{"formula": "pyrite-type NiAs2", "sg": "Pa-3", "xc": "PW91", "formation enthalpy [eV/atom]": -0.25}
{"formula": "defect chalcopyrite zinc indium telluride", "xc": "SevenNet-l3i5 (machine-learned potential)", "formation enthalpy [eV/atom]": -0.40}
{"formula": "As2Sb2SeTe5", "sg": "No. 6", "case": "two-dimensional crystal, 1 layer", "xc": "PBE+D3", "remark": "doubtful: it includes the strain energy of another functional's geometry", "formation enthalpy [eV/atom]": 0.00}
{"formula": "BiGaO3", "sg": "No. 155", "xc": "GGA-PBEsol", "formation enthalpy [eV/atom]": -1.41}
{"formula": "LuF3", "sg": "P-3c1", "xc": "PET-MAD-S 1.6+D3(BJ) (machine-learned potential)", "formation enthalpy [eV/atom]": -4.41, "experimental value": "LuF3 (orthorhombic, Pnma): formation enthalpy = -1680 kJ/mol (298 K)"}
{"formula": "CuCrF4", "sg": "No. 65", "xc": "GGA-PBE", "formation enthalpy [eV/atom]": -2.03}
{"formula": "Mg4TeSSe2", "sg": "I-42m", "xc": "GGA-PBEsol", "formation enthalpy [eV/atom]": -1.15}
{"formula": "AlInO3", "sg": "No. 161", "xc": "PBE+D3(BJ)", "remark": "doubtful: it includes the strain energy of another functional's geometry", "formation enthalpy [eV/atom]": -2.27}
{"formula": "PdSeS", "sg": "P21/c", "xc": "GGA-PBEsol", "formation enthalpy [eV/atom]": -0.29}
{"formula": "In3Sb3SeTe2S6", "sg": "No. 8", "xc": "PBE+D3(BJ)", "formation enthalpy [eV/atom]": -0.40}
{"formula": "SnPt3S2Se6", "case": "two-dimensional crystal", "xc": "GGA-PBEsol", "formation enthalpy [eV/atom]": -0.38}
{"formula": "ScHfSi", "sg": "No. 194", "xc": "RPBE", "remark": "doubtful: it includes the strain energy of another functional's geometry", "formation enthalpy [eV/atom]": -0.42}
{"formula": "Ba2TiSnO6", "sg": "No. 123", "xc": "GGA-PBE", "formation enthalpy [eV/atom]": -2.61}
{"formula": "ScAlSb2", "sg": "R3m", "xc": "PET-OMAD-S (machine-learned potential)", "formation enthalpy [eV/atom]": -0.21}
{"formula": "Cs2GeI6", "sg": "Fm-3m", "xc": "MACE-MPA-0+D3(BJ) (machine-learned potential)", "formation enthalpy [eV/atom]": -1.16}
{"formula": "ZrTiCl8", "sg": "No. 3", "xc": "DFT-LDA", "formation enthalpy [eV/atom]": -1.95}
{"formula": "lithium gallate", "sg": "No. 92", "xc": "MACE-MPA-0 (machine-learned potential)", "formation enthalpy [eV/atom]": -2.15}
{"formula": "InGaS2", "sg": "No. 187", "xc": "PET-OMat-S+D3(BJ) (machine-learned potential)", "formation enthalpy [eV/atom]": -0.64}
{"formula": "tantalum diselenide", "sg": "No. 194", "xc": "PET-MAD-S 1.6 (machine-learned potential)", "remark": "doubtful: it includes the strain energy of another functional's geometry", "formation enthalpy [eV/atom]": -0.91}
{"formula": "Cs5Rb6NaO12", "sg": "No. 25", "xc": "PBE+D3", "formation enthalpy [eV/atom]": -1.23}
{"formula": "WVS4", "sg": "No. 59", "case": "two-dimensional crystal, 1 layer", "xc": "rev-vdW-DF2", "formation enthalpy [eV/atom]": -0.92}
{"formula": "Mg3CdZn2O6", "sg": "No. 8", "xc": "GGA-PBEsol", "formation enthalpy [eV/atom]": -2.01}
{"formula": "LaThW2B8", "sg": "No. 38", "xc": "PET-MAD-S 1.6 (machine-learned potential)", "formation enthalpy [eV/atom]": -0.57}
{"formula": "CsK3Se6", "sg": "No. 8", "xc": "GGA-PBEsol", "formation enthalpy [eV/atom]": -0.80}